Calculated properties

According to HSE06, Zn6RhY2(11-20) (No. 164) (8.4 Å film) has a work function of 4.07 eV. When Co (P63/mmc) is measured, the work function is 5.2 eV (single crystal, (0001) face, angle-resolved photoemission). According to PBEsol, Co(0001) (No. 191) (4.0 Å film) has a work function of 4.96 eV.